TASK run on C-on-O substitutional defect near the amorphous Al2O3/amorphous InGa3Zn2O8 heterointerface, at a depth of 5.9 Å in amorphous InGa3Zn2O8 from interface 1 (remark: one site in one model; shallow levels aren't counted; includes a wider rearrangement of the stack) finished: stable charge state q at EF = EV (amorphous InGa3Zn2O8) = 6 e, q at EF = E_CBM of amorphous InGa3Zn2O8 = 4 e